First-principles data

According to r2SCAN meta-GGA, Bi on In's site in zinc-blende InP (F-43m) (net spin 1 μB at charge +1 and 0 μB at charge 0) (remark: such values missed their lab check) has an emission width at 0 K (electron capture at charge +1) of 0.14 eV and an emission width at 0 K (hole capture at charge 0) of 0.14 eV. At the rev-vdW-DF2 level, an ordered monolayer of the carboxylic acid C13H26O2 (R-COOH → RCOO* + ½ H2, R = dodecyl) on bare Ni(111) (3.85 molecules per nm², 1 per cell) (remark: this kind of calculation missed its lab check; such changes were mostly too negative) shows a change in work function on coating of -1.33 eV. According to rev-vdW-DF2, the CH3NCH2 adsorbate on the Co/Si-terminated CoSi(100) slab with a pre-existing Si adlayer of 12.8 atoms nm⁻² (1.17 nm² cell) has a net Bader charge on the adsorbate of -1.35 e, a work function change on adsorption of -0.32 eV and a highest harmonic wavenumber of the adsorbate of 2984 cm-1. At the r2SCAN on HSE06 geometries level, the Fe_Ga–As_N pair in GaN (charge 0, spin 5/2, about C3v symmetry, nucleus: Ga with 4 N at 1.96 to 1.97 Å, 5.62 Å from the atom with the most spin) (remark: the isotropic part lacks core polarization; in a test radical the isotropic part was over 25% off the all-electron value) shows an isotropic ⁶⁹Ga hyperfine coupling a of -3.33 MHz and an axial ⁶⁹Ga hyperfine coupling b (A∥ = a + 2b) of 0.15 MHz. At the rev-vdW-DF2 level, an ordered monolayer of the sulfonic acid C4H10O3S (R-SO3H → RSO3* + ½ H2, R = butyl) on pristine Ag(111) (4.63 molecules per nm², 1 per cell) (remark: not checked against measurements) shows a reaction energy per molecule (from the uncoated surface and the gas, negative if favourable) of -1.05 eV, a reaction energy per area (from the uncoated surface and the gas, negative if favourable) of -4.9 eV/nm² and a work function of the uncoated surface of 4.77 eV. At the r2SCAN+rVV10 level, W_4 cluster on the bare (0001) surface of hexagonal La2O3 (lowest form found, unreacted with the surface) (remark: this method missed its lab check) shows a binding energy per atom against isolated adatoms (positive if bound) of 2.74 eV, an energy to detach one atom as an isolated adatom of 3.79 eV, an energy per atom relative to the bulk metal of 3.44 eV, a binding energy per atom against free atoms (positive if bound) of 4.91 eV and an energy to split into adsorbed clusters of 2 and 2 atoms of 4.77 eV. According to r2SCAN+rVV10, the etch step (*Si)2(*SiCl)SiCl + Br(g) → Si-Br-Si, with the radical bridging the two atoms whose bond has parted (Br• breaking the Si-Si dimer bond) on Si(100)-(2×1), with one Cl on each dimer atom (1.18 nm² cell) (remark: not checked against measurements; without the halogen atom's spin-orbit coupling) has an adsorption energy before reaction (negative if bound) of -0.25 eV. At the HSE06 on r2SCAN geometries level, an O atom (bonded to 3 In and 1 Zn; 3.77 Å from the defect) at an O vacancy with two H 4.1 and 4.2 Å away (charge 0; as two H on metals; the missing O was bonded to 4 In; the metals nearest to the vacant site are In at 2.3 Å, In at 2.6 Å, In at 2.6 Å, In at 2.8 Å and Zn at 3.0 Å) in amorphous In-Zn mixed oxide with a molar In-to-Zn ratio of 1:2 (remark: such values missed their lab check; a learned potential made the glass) shows a quadrupole coupling C_Q of ¹⁷O of 2.40 MHz. According to ωB97M-V//r2SCAN+rVV10, the etch reaction MgCl2(s) + 2 Hdmae(g) → Mg(dmae)2(g) + 2 HCl(g) (dmae = 2-dimethylaminoethoxide) of solid MgCl2 (R-3m) (remark: only r2SCAN+rVV10 has a lab check's verdict) has an overall reaction energy per atom removed of 3.00 eV. According to LAK on r2SCAN geometries, a Zn atom (bonded to 4 O and 1 H; to 4 O without the defect; 2.18 Å from the defect) at interstitial H (charge -1; as H on metal; nearest metals Ga at 1.7 Å, Zn at 2.2 Å, In at 2.2 Å, Zn at 2.8 Å and In at 3.1 Å) in amorphous indium gallium zinc oxide with an atomic ratio of In:Ga:Zn = 1:1:2 (remark: such values missed their lab check; a learned potential made the glass; usually not the lowest form at this charge) has a quadrupole coupling C_Q of ⁶⁷Zn of 12.7 MHz. At the r2SCAN meta-GGA level, bulk GaSb (F-43m) in which 1.56% of the antimony sites are occupied by selenium (impurity density 2.7×10²⁰ cm⁻³) (periodic array of neutral dopants, at the undoped r2SCAN+rVV10 lattice, no spin-orbit coupling) (remark: the same calculation in HSE06 missed its lab check) shows a calculated change in the band gap (undoped host with as many electrons in jellium) of 0.000 eV. According to optB88-vdW//rev-vdW-DF2, the reaction Ir(EtCp)(chd)* → Ir(EtCp)* + chd* on Ir(211) precovered with 7.7 NH per nm² (1.82 nm² cell, chd: 1,3-cyclohexadiene) (remark: the same calculation in rev-vdW-DF2 missed its lab check on clean surfaces' barriers; the barrier may be too high, as the path starts above the reactants' lowest state) has an energy of the transition state relative to the gas-phase reactant of -0.77 eV.